First-principles data

## NaLiSnAs2 (space group C2/m)
r2SCAN+rVV10 shifted to the HSE06 gap results
theoretical energy difference ΔE (absorption onset minus band gap): 0.04 eV
energy at which direct absorption first reaches 10 per micrometre: 2.13 eV
direct absorption coefficient at 589 nm: 9.1 per μm
ideal solar cell efficiency η (thickness L = 0.5 μm, direct absorption): 15.2 %

## Sr2NiN2 (space group I4/mmm)
HSE06 hybrid DFT results
theoretical E_g: 2.5 eV

## Rb2CaCdSb2 (space group Ibam)
r2SCAN+rVV10 results
mean atoms-in-molecules (AIM) basin volume for Rb: 32.7 Å^3
mean atoms-in-molecules (AIM) basin volume for Ca: 16.1 Å^3
mean atoms-in-molecules (AIM) basin volume for Cd: 25.4 Å^3
mean atoms-in-molecules (AIM) basin volume for Sb: 56.3 Å^3

## Ba2HgSb2 (space group Cmc2_1)
HSE06 hybrid DFT results
theoretical min. direct gap: 0.53 eV
theoretical electronic band gap E_g with SOC included: 0.37 eV
theoretical minimum direct band gap with spin-orbit coupling: 0.37 eV

## Y2Mo4Ga3C3 (space group C2/c)
r2SCAN meta-GGA results
plasma frequency: 2.15 eV
root-mean-square Fermi velocity: 2.59 ×10⁵ m/s
product of resistivity and mean free path: 29.3 ×10⁻¹⁶ Ω m²
ω_p,min: 1.94 eV
maximum plasma frequency: 2.37 eV
ρλ along the most favorable axis: 24.3 ×10⁻¹⁶ Ω m²

## Pr2Mn3Cu9P7 (space group P-6)
r2SCAN meta-GGA results
remark: 4f moments left out
d ln μ/d ln V of the magnetic moment μ: 0.42
bulk modulus B: 115 GPa

## Sc4RhZnGa2 (space group R-3m)
r2SCAN meta-GGA results
450 nm reflectance: 43 %
550 nm reflectance: 46 %
633 nm reflectance: 46 %
650 nm reflectance: 46 %

## NiPd2Bi4 (space group C2/m)
r2SCAN meta-GGA results
bulk modulus: 78 GPa

## SrWF6 (space group P-1)
r2SCAN+U results
W 5d electron count per atom (filled states): 3.3
occupied W 5d band center relative to the valence band maximum: -3.85 eV
F 2p electron count per atom (filled states): 5.6
occupied F 2p band center relative to the valence band maximum: -4.81 eV

## Hf2ZrPd4Sb4 (space group Pm)
r2SCAN meta-GGA results
theoretical E_g: 0.0 eV

## RbKRhCl6 (space group P312)
r2SCAN+rVV10 results
formation enthalpy: -1.4 eV/atom

## La2RuGa12 (space group P4/nbm)
r2SCAN meta-GGA results
maximum ρλ over the transport axes: 101 ×10⁻¹⁶ Ω m²